First-principles data

Ga2BiSbS4 (space group P2, No. 3) by BEEF-vdW (remark: doubtful: the cell and its end members may not have kept one structure) => ΔE_mix vs. P2/c GaBiS2 and P2/c GaSbS2 -1.056 meV atom⁻¹